Relaxed structures from a DFT study of an O vacancy near the interface of amorphous Al2O3 on ZnO(11-20)

They can include metastable forms and reference structures, such as a clean host or a free molecule. Learned potentials proposed many of the starting structures, and made any amorphous part.

A periodic cell (Al100O277Zn128, charge +1, net moment 1 μB), relaxed in HSE06:
505
Lattice="11.2082 10.4233 0 -11.2082 10.4233 0 0 0 24.4161" pbc="T T T"
Zn -3.695 13.145 0.233
Zn 7.52 13.177 0.185
O -7.267 7.183 0.499
O 3.948 7.176 0.502
O -1.543 1.749 0.569
Zn 3.821 5.165 0.593
O 7.555 10.048 0.57
O -3.66 10.063 0.578
Zn -1.664 10.221 0.575
Zn 9.556 10.22 0.563
O -1.528 12.176 0.575
Zn 3.835 15.605 0.592
O -3.659 4.62 0.72
O 1.852 4.641 0.739
O -3.657 15.047 0.713
O 1.868 15.064 0.736
Zn 1.84 2.632 0.773
O -1.74 7.304 0.817
Zn -3.584 7.944 0.796
Zn 1.985 7.922 0.764
Zn 7.637 7.915 0.772
O -9.232 9.825 0.827
O 2.01 9.816 0.84
O -7.445 12.521 0.826
O 3.783 12.516 0.833
Zn 1.855 13.061 0.775
O -1.735 17.714 0.818
Zn 1.992 18.35 0.753
Zn -1.901 5.272 0.904
Zn -7.482 10.508 0.904
Zn 3.741 10.51 0.904
Zn -1.889 15.669 0.897
Zn 6.64 10.65 2.148
Zn -0.881 2.547 2.241
Zn -6.382 7.835 2.248
Zn 4.813 7.813 2.244
O -4.502 12.537 2.204
O 6.699 12.545 2.219
Zn -0.86 12.953 2.25
Zn -4.589 15.615 2.247
O 4.715 4.67 2.278
Zn -4.573 5.231 2.263
O -4.527 7.23 2.345
O 6.689 7.242 2.348
O -6.352 9.826 2.324
O -0.832 9.799 2.337
O 4.892 9.816 2.337
Zn -4.493 10.577 2.286
O 4.72 15.107 2.279
O 1.016 1.985 2.382
O -0.822 4.539 2.361
O 1.114 7.196 2.425
Zn -0.741 7.842 2.415
O 10.329 9.784 2.356
Zn -10.195 10.42 2.359
Zn 1.028 10.42 2.363
O 1.045 12.412 2.384
Zn -6.353 13.114 2.382
Zn 4.845 13.153 2.392
O -0.797 14.96 2.351
O 1.12 17.624 2.423
Zn -0.728 18.245 2.403
Zn 1.018 5.242 2.456
Zn 1.043 15.667 2.451
O -1.751 1.96 3.93
O -3.63 4.614 3.928
O -7.298 7.236 3.903
O 3.911 7.224 3.898
O -3.607 9.826 3.893
O -7.321 12.412 3.943
O -1.736 12.421 3.931
O 3.904 12.411 3.949
Zn -3.601 13.074 3.86
Zn 7.607 13.075 3.87
O -3.623 15.074 3.928
Zn 2.007 2.588 3.981
O 2.005 4.571 3.997
Zn -1.756 5.2 3.991
Zn 3.855 5.238 3.951
O -1.724 7.179 3.99
Zn 7.631 7.568 3.978
Zn -3.592 7.84 3.962
Zn 2.035 7.847 4.019
O -9.203 9.826 3.987
O 2.035 9.821 3.991
Zn -7.318 10.422 3.953
Zn -1.737 10.434 3.96
Zn 3.897 10.431 3.959
Zn 9.509 10.438 3.978
Zn 2.018 13.017 3.986
O 2.021 14.999 3.998
Zn -1.717 15.563 3.991
Zn 3.87 15.684 3.956
O -1.701 17.581 3.994
Zn 2.043 18.276 4.02
O 4.872 9.779 5.541
Zn -4.503 10.427 5.545
O -4.5 12.416 5.516
O 6.718 12.379 5.519
O 1.081 1.963 5.605
Zn -0.786 2.587 5.56
O -0.791 4.559 5.584
O 4.801 4.583 5.555
Zn -4.52 5.223 5.559
Zn 1.077 5.192 5.627
O -4.506 7.198 5.589
O 1.1 7.174 5.62
O 6.698 7.177 5.607
Zn -6.371 7.821 5.557
Zn -0.776 7.801 5.599
Zn 4.822 7.795 5.555
O -6.375 9.798 5.557
O -0.785 9.785 5.574
O 10.401 9.769 5.573
Zn -10.124 10.409 5.613
Zn 1.083 10.408 5.607
Zn 6.692 10.438 5.623
O 1.101 12.388 5.607
Zn -6.379 13.016 5.567
Zn -0.775 12.991 5.562
Zn 4.838 13.036 5.567
O -0.77 14.977 5.597
O 4.818 15.01 5.553
Zn -4.535 15.585 5.586
Zn 1.097 15.611 5.632
O 1.107 17.596 5.623
Zn -0.761 18.204 5.618
O -3.571 4.545 7.147
O 7.654 9.744 7.148
O -1.683 1.929 7.192
Zn 2.037 2.57 7.228
O 2.024 4.55 7.227
Zn -1.698 5.166 7.234
Zn 3.887 5.177 7.204
O -1.695 7.147 7.215
O -7.29 7.165 7.18
O 3.914 7.162 7.179
Zn -3.561 7.79 7.216
Zn 2.036 7.778 7.247
Zn 7.656 7.763 7.238
O -9.182 9.761 7.207
O -3.565 9.768 7.151
O 2.043 9.759 7.2
Zn -7.309 10.394 7.183
Zn -1.693 10.373 7.235
Zn 3.905 10.387 7.179
Zn 9.523 10.377 7.249
O -7.298 12.377 7.181
O -1.679 12.356 7.196
O 3.929 12.366 7.174
Zn -3.55 12.976 7.156
Zn 2.052 12.991 7.23
Zn 7.664 12.998 7.161
O -3.565 14.963 7.163
O 2.042 14.971 7.231
Zn -1.689 15.569 7.243
Zn 3.904 15.609 7.201
O -1.691 17.557 7.22
Zn 2.047 18.203 7.252
Zn -0.735 2.522 8.823
O -0.759 4.502 8.835
O 4.838 4.541 8.81
Zn -4.494 5.162 8.772
Zn -0.741 7.749 8.826
Zn -6.347 7.773 8.807
Zn 4.857 7.764 8.809
O -6.354 9.748 8.773
O -0.752 9.727 8.848
O 4.864 9.741 8.763
Zn 6.736 10.348 8.819
Zn -10.102 10.374 8.844
Zn -4.476 10.353 8.803
Zn 1.108 10.372 8.835
O -4.46 12.338 8.787
O 6.756 12.329 8.779
Zn -0.729 12.938 8.823
Zn -6.325 12.979 8.788
Zn 4.89 12.98 8.787
O -0.749 14.921 8.844
O 4.845 14.961 8.809
Zn -4.498 15.572 8.783
Zn -0.734 18.164 8.835
O 1.145 1.933 8.869
Zn 1.107 5.132 8.879
O -4.476 7.139 8.854
O 1.131 7.119 8.875
O 6.729 7.132 8.862
O 10.453 9.721 8.852
O 1.155 12.355 8.867
Zn 1.118 15.552 8.88
O 1.135 17.54 8.876
O -3.544 4.482 10.33
O -3.542 14.906 10.338
O -1.622 1.824 10.445
Zn 3.912 5.131 10.448
O -7.248 7.114 10.429
O -1.651 7.066 10.426
O 3.956 7.113 10.43
O -9.161 9.707 10.411
O -3.514 9.68 10.368
O 2.051 9.707 10.405
O 7.697 9.673 10.371
Zn -7.307 10.37 10.382
Zn 3.904 10.366 10.376
O -1.619 12.25 10.447
O -7.222 12.356 10.407
O 3.993 12.351 10.402
Zn -3.481 12.924 10.386
Zn 7.726 12.926 10.386
Zn 3.918 15.556 10.444
O -1.65 17.486 10.429
Zn 2.114 2.534 10.498
O 2.04 4.528 10.496
Zn -1.67 5.072 10.503
Zn -3.515 7.714 10.476
Zn 2.087 7.742 10.477
Zn 7.693 7.705 10.486
Zn 2.12 12.955 10.497
O 2.048 14.949 10.498
Zn -1.666 15.49 10.507
Zn 2.091 18.165 10.478
Zn -1.636 10.253 10.559
Zn 9.573 10.251 10.566
O -6.282 9.724 11.931
O 4.927 9.722 11.925
Zn -0.577 2.361 12.027
Zn -4.402 5.076 12.015
O 6.798 12.249 12.048
Zn -0.575 12.783 12.029
Zn -4.404 15.495 12.022
O -0.683 4.339 12.082
Zn -0.746 7.606 12.091
Zn -6.333 7.732 12.074
Zn 4.874 7.73 12.074
Zn -4.394 10.22 12.077
Zn 6.814 10.217 12.083
O -4.411 12.252 12.05
Zn -6.32 12.909 12.084
Zn 4.89 12.909 12.082
O -0.68 14.761 12.086
O -6.311 14.933 12.094
O 4.9 14.932 12.092
Zn -0.744 18.025 12.094
O 1.306 1.78 12.152
Zn 1.156 5.082 12.234
O -4.474 7.061 12.24
O 1.22 7.148 12.241
O 6.734 7.058 12.244
O -0.683 9.589 12.21
Zn -10.006 10.231 12.161
Zn 1.202 10.231 12.156
O 1.309 12.204 12.15
Zn 1.159 15.504 12.233
O 1.222 17.569 12.242
O -0.684 20.009 12.212
O -3.192 4.117 13.129
O -3.19 14.54 13.135
O -1.986 6.495 13.203
O -3.131 9.247 13.184
O 8.078 9.243 13.185
O -8.539 9.395 13.217
O 2.67 9.396 13.215
O -1.985 16.917 13.206
O 2.468 4.161 13.395
O 3.751 6.771 13.408
O -1.902 11.948 13.424
O 9.305 11.948 13.422
O -7.479 12.017 13.382
O 3.731 12.017 13.38
Al -3.445 12.862 13.439
Al 7.763 12.863 13.437
O 2.471 14.584 13.395
O 3.753 17.193 13.408
Al -7.055 10.312 13.513
Al 4.155 10.311 13.509
Al -1.546 4.812 13.649
Al 4.001 5.016 13.603
Al 7.861 7.548 13.588
Al -3.348 7.551 13.585
Al 2.289 7.747 13.588
Al 4.004 15.439 13.6
Al 2.29 18.169 13.589
Al -1.544 15.234 13.652
Al 2.181 2.388 13.767
Al 2.183 12.811 13.765
Al -1.619 9.933 13.909
Al 9.589 9.931 13.91
O 0.57 2.866 14.365
O 0.21 5.539 14.351
O 0.572 13.288 14.365
O 0.211 15.962 14.354
O -5.673 9.978 14.466
O 5.54 9.979 14.457
O -0.116 0.256 14.613
O -0.115 10.679 14.614
Al -0.817 1.942 14.85
O -1.273 8.328 14.835
O -4.42 12.42 14.827
O 6.789 12.421 14.825
O -1.273 18.75 14.838
Al -0.816 12.365 14.851
O -6.291 14.633 14.858
O 4.917 14.632 14.857
O -1.691 3.699 15.079
O 1.357 8.114 15.091
O -1.688 14.122 15.083
O 1.358 18.537 15.092
Al -0.066 7.062 15.156
Al -0.064 17.485 15.158
Al 1.279 4.339 15.298
O -3.69 7.319 15.332
O 7.518 7.316 15.335
Al 1.28 14.761 15.3
Al -4.42 10.689 15.387
Al 6.788 10.69 15.385
O -2.658 10.38 15.517
O 8.55 10.381 15.516
O 2.741 5.545 15.7
Al -10.224 9.852 15.71
Al 0.984 9.852 15.711
O -8.793 10.794 15.722
O 2.418 10.79 15.726
O 2.741 15.967 15.701
O 2.514 2.983 15.775
O 2.515 13.405 15.775
Al -5.058 13.64 15.955
Al 6.151 13.642 15.953
Al 3.778 4.149 16.257
O -4.35 4.855 16.255
O -6.234 7.702 16.331
O 4.975 7.702 16.331
Al -2.238 7.801 16.274
Al 3.779 14.573 16.256
O -4.35 15.276 16.257
Al -2.237 18.221 16.276
Al -4.901 6.526 16.428
Al 6.305 6.523 16.431
O -1.077 1.821 16.609
O -0.914 6.652 16.641
O -1.076 12.242 16.611
O -0.913 17.073 16.642
Al -1.239 3.577 16.781
Al -1.237 13.998 16.785
O 0.358 4.368 16.873
Al -8.052 11.932 16.856
Al 3.158 11.932 16.857
O -6.563 13.111 16.939
O 4.647 13.111 16.938
O 0.361 14.789 16.877
Al 3.438 6.739 16.976
Al 3.439 17.162 16.976
O -4.874 10.495 17.07
O 6.334 10.496 17.067
Al -1.76 10.61 17.083
Al 9.448 10.61 17.081
O -0.123 9.735 17.207
O -0.123 20.158 17.206
O -3.942 13.17 17.357
O 7.268 13.172 17.355
O 4.535 5.369 17.472
O 4.536 15.791 17.471
Al -6.189 9.125 17.613
Al 5.019 9.125 17.611
O 1.723 6.814 17.72
O -2.504 8.792 17.682
O 8.704 8.79 17.683
O 1.724 17.237 17.72
O -7.275 10.493 17.841
O 3.937 10.496 17.846
Al -3.789 4.574 17.912
Al -3.791 14.993 17.914
Al 0.179 5.909 17.977
O -4.009 6.579 18.001
Al 0.182 16.331 17.978
O -4.01 17 18.003
O -2.022 4.431 18.142
O -2.023 14.853 18.144
Al -4.185 11.681 18.224
Al 7.023 11.684 18.221
O -7.349 7.904 18.395
O 3.857 7.906 18.393
O -9.058 12.033 18.437
O 2.15 12.034 18.437
O -2.534 11.161 18.618
O 8.673 11.16 18.616
O 2.767 4.161 18.881
Al -3.63 8.086 18.865
Al 7.579 8.083 18.864
Al -0.114 9.043 18.857
O 2.768 14.586 18.882
Al -0.113 19.463 18.855
Al 4.494 4.486 19.029
Al 4.496 14.91 19.029
Al 1.319 3.057 19.111
O -0.519 7.32 19.122
Al 2.343 7.663 19.133
O -5.076 9.096 19.134
O 6.132 9.093 19.131
Al 1.319 13.481 19.109
O -0.519 17.74 19.121
Al 2.345 18.085 19.134
Al -8.381 10.566 19.179
Al 2.827 10.568 19.18
O -4.956 14.595 19.23
O 6.254 14.598 19.229
O -9.585 9.255 19.297
O 1.624 9.257 19.299
O -0.345 2.394 19.368
O 0.38 4.758 19.402
O -0.346 12.82 19.365
O 0.379 15.182 19.404
Al -1.244 3.955 19.732
Al -1.245 14.379 19.734
O -4.922 11.897 19.911
O 6.287 11.898 19.909
Al -1.527 11.696 20.076
Al 9.68 11.692 20.075
O -0.824 9.961 20.196
O 10.382 9.956 20.193
O -2.566 2.783 20.305
O -2.567 13.207 20.309
Al -5.49 10.256 20.427
Al 5.716 10.257 20.418
O 2.178 6.656 20.481
O -3.061 7.734 20.49
O 8.147 7.728 20.49
Al -4.243 13.555 20.501
Al 6.968 13.559 20.498
O 2.178 17.077 20.48
Al -1.412 6.968 20.629
O -7.294 10.31 20.639
O 3.915 10.313 20.642
Al -1.41 17.386 20.627
Al 2.32 4.819 20.663
Al 2.325 15.24 20.662
O 4.185 4.738 20.775
O 4.19 15.158 20.776
O 1.757 3.056 20.882
O -1.743 5.242 20.887
O 1.761 13.477 20.88
O -1.745 15.662 20.891
O -4.335 4.37 21.799
O -0.184 7.628 21.763
O -4.579 9.655 21.821
O 6.63 9.65 21.811
O -4.338 14.795 21.797
O -0.184 18.048 21.762
Al -0.334 20.366 21.948
O -1.079 1.181 21.967
Al -0.333 9.953 21.952
O -9.829 10.589 22.022
O 1.382 10.593 22.029
O -1.063 11.619 21.967
Al 5.28 5.076 22.089
O -5.752 6.839 22.138
O 5.455 6.836 22.138
Al 1.6 7.109 22.126
Al -4.114 7.788 22.096
Al 7.095 7.777 22.089
Al 5.285 15.503 22.089
Al 1.603 17.527 22.128
Al 1.646 1.968 22.197
Al 1.644 12.396 22.2
Al -8.07 10.117 22.312
Al 3.139 10.118 22.314
O 1.832 5.293 22.361
O 1.84 15.712 22.359
Al -2.561 4.955 22.473
O -8.275 8.281 22.52
O 2.935 8.282 22.522
Al -2.572 15.368 22.475
O -7.909 11.998 22.705
O 3.3 12 22.714
O -2.742 6.791 22.774
O -2.747 17.207 22.78
O -2.409 3.325 23.1
O -2.421 13.745 23.116
Al -1.085 2.277 23.358
Al -6.632 7.93 23.387
Al 4.573 7.924 23.385
O -1.044 9.236 23.426
Al -1.087 12.709 23.364
O -1.044 19.648 23.427
O 0.675 2.742 23.496
Al -0.988 7.376 23.53
O 0.679 13.189 23.497
O -6.582 14.593 23.49
O 4.635 14.592 23.492
Al -0.98 17.784 23.528
O -0.901 5.339 23.58
O -6.7 9.816 23.56
O 4.515 9.814 23.56
Al -4.856 10.166 23.587
Al 6.354 10.157 23.564
O -5.093 12 23.629
O 6.123 11.993 23.639
O -0.897 15.756 23.575
Al -6.663 12.818 23.655
Al 4.551 12.82 23.658
Al 0.846 5.13 23.764
O -4.824 8.258 23.785
O 6.387 8.256 23.782
Al 0.852 15.532 23.759
O 0.875 7.013 23.901
O 0.877 17.426 23.9
